DFT results

Formula	Symmetry	Case	Method	Result
ZrOTe	F-43m, no. 216	-	HSE06@PBE	calculated band-gap energy 1.90 eV
Co2HfSi2	I4/mmm, no. 139	(001) plane strained biaxially by -1.6%	DFT-PBE	mean atomic volume 13.1 Å³ per atom